First-principles data

At the PBE level, a neutral titanium vacancy (V_{Ti}) (site 2 of 2) in ordered Hf₀.₂₅Zr₀.₂₅Ti₀.₅O₂ (I4̄m2) (36-atom simulation cell, with respect to the elemental phases) shows a formation energy of 14.37 eV.
At the r2SCAN+rVV10 level, a neutral tellurium vacancy (V_{Te}) (next to 3 W) in TaWTe₄ (P6̄m2) (24-atom simulation cell, with respect to the elemental phases) (remark: doubtful: it includes the strain energy of another functional's geometry) shows a formation energy of 3.36 eV.